{"compound": "atom of phosphorus moving along the Si(III)-O-Si(IV) bridge (no. 19, bridging angle 143°) at the model A interface of silicon (110) and SiO2 under an applied strain of +4.4%", "method": "PET-MAD (a learned potential)", "energy change in the hop [eV]": 0.0973, "migration barrier [eV]": 1.18}
{"compound": "O jump along Si(0)-Si(2+)-O in model B of the SiO2/Si(001) interface (entry 20, Si-Si bond length 2.36 Å, Si-O-Si bond angle 142°) with a net charge of +1", "method": "PET-MAD (a learned potential)", "energy change in the hop [eV]": 5.74, "migration barrier [eV]": 6.06}